When Bi2Sb2S3 [R-3m, No. 166] is calculated with r2SCAN+rVV10, the rms displacement along one axis at 0 K (Bi) is 0.037 Å, the rms displacement along one axis at 0 K (Sb) is 0.043 Å and the rms displacement along one axis at 0 K (S) is 0.058 Å.